DFT results

Compound	Symmetry	System	Functional	Remark	Result
PtRhW(110) surface	Imm2	8.9 Å thick layer	r2SCAN+SOC	-	electronic DOS in a window of about ±0.2 eV centered on the Fermi energy 0.872 states/eV per atom
UCu2Si2	I4/mmm	(100) surface, 7.8 Å film	DFT (LDA)	-	E$_{vac}$ − E$_F$ 4.3 eV
HgInPSe	R3m	(11-20) surface, 10.5 Å film	DFT-PBEsol	-	surface energy σ 0.4 J/m^2
InPt$_3$(0001) surface	P6$_3$/mmc	11.5 Å thick layer	DFT-PBEsol	-	E$_{vac}$ − E$_F$ 5.2 eV
Ca2La2Ir	P2/m	Rh substituting for Ir, 1 in 6	DFT-PBEsol	-	electronic DOS in a window of about ±0.4 eV centered on the Fermi energy 0.959 states/eV per atom
AlIn$_2$As$_3$	P-3m1	-	MACE-MPA-0 (machine-learned potential)	-	atomic volume 22 Å^3/atom
SnTi$_3$C	Cmcm	neutral $\mathrm{Sn_{C}}$ center, 30-atom cell, μ$_i$ = μ$_i$(pure element)	SevenNet-l3i5 (machine-learned potential)	-	defect formation enthalpy ΔH$_f$ 5.1 eV
NiPt$_4$Co$_3$(100) surface	I4/mmm	7.5 Å thick layer	DFT-HSE06	-	electronic DOS in a window of about ±0.2 eV centered on the Fermi energy 0.283 states/eV per atom; spin polarization near E$_F$ -36.49 %; maximum site-projected spin moment 2.655 μB
B2 AlCo	-	$\mathrm{Cr_{Co}}$ center, substitution level 1/16	PBEsol+DMFT	-	largest persistent d-electron local moment in the paramagnet 2.833 μB; highest instantaneous on-site magnetic moment of the d electrons 3.172 μB
ZnTl$_2$SiTe$_4$(100) surface	I-42m	12.5 Å thick layer	vdW-DF2	-	ionization potential 5.6 eV
ZnCoTi$_2$	P4/mmm	$\mathrm{Au_{Zn}}$ center, substitution level 1/8	PET-OMat-S (machine-learned potential)	-	substitution energy E$_{sub}$ -0.3 eV
NiPtCo$_4$Fe$_6$	Amm2	$\mathrm{Ir_{Co}}$ center (next to 5 Co, 8 Fe and 1 Ni), substitution level 1/12	BEEF-vdW	doubtful	total spin moment per cell 70.91 μB
V$_2$TiN	P4/nmm	-	r2SCAN+D3(BJ)-ATM	-	electronic DOS in a window of about ±0.2 eV centered on the Fermi energy 0.736 states/eV per atom
KGaPo2	I4/mcm	-	DFT-PBEsol	without LO-TO splitting	top zone-centre optical mode 195 cm^-1
Zn$_2$NiSc$_3$(010) surface	Cmmm	6.9 Å thick layer	DFT-r2SCAN	-	mean NN distance 2.752 Å; z$_{max}$ − z$_{min}$ of the slab's atomic positions 4.560 Å; minimum interatomic distance 2.701 Å
Li$_2$O(001) surface	P4$_2$/mnm	9.2 Å thick layer	GW (G₀W₀@PBEsol)	-	calculated lowest direct bandgap 5.422 eV
WNbB	Cmcm	-	PBEsol+DMFT	-	largest persistent d-electron local moment in the paramagnet 0.000 μB; highest instantaneous on-site magnetic moment of the d electrons 1.682 μB; ratio of the quasiparticle effective mass to the band mass 1.034
CoRh$_2$Fe(100) surface	I-4m2	5.5 Å thick layer	PBEsol+DMFT	-	calculated VBM–CBM gap 0.0 eV
Nb$_3$Ti$_2$N$_5$(001) surface	C2/m	4.8 Å thick layer	DFT-HSE06	-	electronic DOS in a window of about ±0.2 eV centered on the Fermi energy 0.382 states/eV per atom
CaPdO3	Cmcm	S substituting for O (5-fold site), 1 in 30	DD-r2SCANH	-	calculated max. energy gap near E$_F$ 2.183 eV; calculated energy gap between occupied and unoccupied states 2.183 eV
HgSbP	P3m1	-	EV93	-	electronic DOS in a window of about ±0.2 eV centered on the Fermi energy 0.294 states/eV per atom; average Fermi velocity 9.209 10⁵ m/s
SnTi$_4$Te$_8$	R-3m	$\mathrm{Sb_{Te}}$ center (4-fold site), substitution level 1/16	DFT-HSE06	-	calculated energy gap between occupied and unoccupied states 0.000 eV
Co3Cu	Pmmn	-	DFT-HSE06	doubtful: the cell isn't fully relaxed	magnetic moment 1.5 μB per atom
Cu$_4$Ni$_4$Pd(001) surface	I4/mmm	7.1 Å thick layer	optPBE-vdW	-	magnetic moment 0.2 μB per atom